crystal; symmetry; theory; result
Sr2NiIn2Sn4; No. 139; r2SCAN meta-GGA; states at the Fermi level 0.43 per eV per atom
Na2LiVS4; No. 31; r²SCAN + spin-orbit coupling; "valence spin splitting 0.00 meV; conduction spin splitting 0.00 meV"
La3Zn9Ga2; Immm; r2SCAN meta-GGA; formation energy -0.38 eV per atom
SrMn2CrF8; No. 65; r²SCAN+U; bulk modulus 74 GPa